First-principles data

crystal & case & functional & remark & result \\
\hline
elementary step N2H4* → NH2NH* + H* on EtCp-covered Ir(211) (1.6 EtCp nm⁻²) & 1.82 nm² surface supercell & harmonic transition-state theory on rev-vdW-DF2 & this method missed its lab check on clean surfaces' barriers & log10 k_f(200 °C) in s⁻¹ 8.7; log10 k_f(300 °C) in s⁻¹ 9.4; log10 k_f(400 °C) in s⁻¹ 9.9; log10 of the reverse reaction rate per site in s⁻¹ at unit coverages and 300 °C 1.8 \\
the reaction Si2Cl6* → SiCl2SiCl3* + Cl* on Ni/Si-terminated NiSi(111) precovered with 2.6 PF3 per nm² & 1.16 nm² cell & harmonic transition-state theory on r2SCAN+rVV10//rev-vdW-DF2 & the same calculation in rev-vdW-DF2 missed its lab check on clean surfaces' barriers; the saddle is mainly another motion than the bond's breaking; may be too fast, as any rise to the separated fragments isn't counted & log10 k_f(200 °C) in s⁻¹ 5.0; log10 k_f(300 °C) in s⁻¹ 6.2; log10 k_f(400 °C) in s⁻¹ 7.0; log10 of the unblocked reaction probability per gas-surface encounter at 300 °C (no blocking by the layer) -6.6 \\
the reaction MoF5* + SiH3* → MoF4* + SiH3F* on Mo/Si-terminated tetragonal MoSi2(110) & - & harmonic transition-state theory on optB88-vdW//rev-vdW-DF2 & the same calculation in rev-vdW-DF2 missed its lab check on barriers; a lower path, on which other bonds change too, may exist & common logarithm of the rate constant of the forward reaction in s⁻¹ per site, at 200 °C and unit coverages 4.7; common logarithm of the rate constant of the forward reaction in s⁻¹ per site, at 300 °C and unit coverages 6.1; common logarithm of the rate constant of the forward reaction in s⁻¹ per site, at 400 °C and unit coverages 7.0; log10 of the reverse reaction rate per site in s⁻¹ at unit coverages and 300 °C -2.8 \\
reaction Cu(iPr-amd)* → Cu* + iPr-amd* on Al-terminated θ-CuAl2(001) precovered with 1.1 iPr-amd per nm² & 1.83 nm² cell, iPr-amd: N,N'-diisopropylacetamidinate & harmonic transition-state theory on RPBE//rev-vdW-DF2 & the barrier may be too high, as the path starts above the reactants' lowest state; the saddle has no imaginary mode on a rigid slab; the surface itself rearranges; the layer rearranges into a higher form than its reference, and a lower one may exist; may be too fast, as any rise to the separated fragments isn't counted & log10 k_f(200 °C) in s⁻¹ 2.3; log10 k_f(300 °C) in s⁻¹ 4.3; log10 k_f(400 °C) in s⁻¹ 5.7; log10 of the unblocked reaction probability per gas-surface encounter at 300 °C (no blocking by the layer) 0.0 \\